Calculations on Ac3O8PmRb4 in R-3m with hybrid DFT (HSE06) (remark: 4f levels left out) yield a theoretical energy gap of 4.29 eV.
Calculations on Au2BiMg3 in P4/mmm with DFT (r2SCAN) yield a modulus of rigidity of 12.2 GPa, a modulus of elasticity of 34.5 GPa, a Poisson ratio of 0.41, a volumetric mass density of 9.09 g/cm3, a bulk modulus of 66.2 GPa and a universal anisotropy of 5.7.
With DFT (r2SCAN), we obtain for Al8Cu4Er in I4/mmm a volume of 14.9 A^3/atom.
With DFT (r2SCAN), we obtain for Mn3Pt4Sc in Pmma an average Bader volume of Sc of 9.4 Å³, an average Bader volume of Mn of 10.7 Å³ and an average Bader volume of Pt of 20.6 Å³.
With r²SCAN+U, we obtain for FeO8W2Y in P-1 a me* along [1−10] of 3.5 m0, an electron effective mass along an axis tilted 7 degrees from [110] of 4.2 m0 and an effective electron mass along c* of 39 m0.
Calculations on Al2Cu2Pt2ScTi in P-4m2 with DFT (r2SCAN) yield an ωp of 3.49 eV, a root-mean-square Fermi velocity of 3.70 ×10⁵ m/s, a λ × ρ0 of 15.8 ×10⁻¹⁶ Ω m², a ħω_p,min of 3.35 eV, an ωp,max of 3.56 eV and a resistivity × MFP along the best axis of 15.4 ×10⁻¹⁶ Ω m².
With r²SCAN+rVV10, we obtain for CuPS4 in C2/c an electron effective mass along [100] of 0.85 m0, a conduction-band effective mass along b of 1.7 m0 and an effective electron mass along c* of 6.3 m0.
With r²SCAN+U+rVV10, we obtain for MnInCl6 in C2 a Mn local moment of 3.78 μB.
Calculations on GeMnOSe in P4/nmm with r²SCAN+rVV10 yield a total magnetic moment per atom of 0.00 μB per atom.
Calculations on CoFeF6 in P-1 with r²SCAN+U yield an elastic modulus c24 of 29.5 GPa, an elastic modulus c25 of 5.7 GPa, an elastic modulus c26 of -5.2 GPa, an elastic modulus c34 of -1.8 GPa, an elastic modulus c35 of -0.4 GPa and an elastic modulus c36 of -0.3 GPa.
With r²SCAN+rVV10, we obtain for C8H13I2NO in P2_1 a B/G of 2.40, a vl of 2.74 km s⁻¹, a transverse elastic wave velocity vt of 1.42 km s⁻¹, an average sound velocity of 1.59 km s⁻¹, a Debye temperature (ΘD) of 209 K and a minimum phonon thermal conductivity of 0.60 W/(m·K).
Calculations on AgHfNTi2 in P4/mmm with DFT (r2SCAN) yield a modulus of the Ti atomic spin moment with SO coupling of 0.33 μB.
Calculations on CuHgPaTe3 in P2_1/m with hybrid DFT (HSE06) yield a theoretical energy gap of 0.87 eV.
Calculations on Cu2GaRh in P4/mmm with DFT (r2SCAN) yield a bulk modulus of 183 GPa.
Calculations on Ba3MoO15Ta4 in P4/mbm with r²SCAN+U yield a Fermi-level DOS including spin-orbit effects of 0.02 per eV per atom.
With r²SCAN+rVV10, we obtain for Al2BaTe4 in Cccm an energy above the hull (EAH) of 0.0 meV per atom, a cohesive energy per atom of 3.88 eV per atom, a volumetric mass density of 4.72 g/cm3 and a ΔHf (incl. SOC) of -1.051 eV per atom.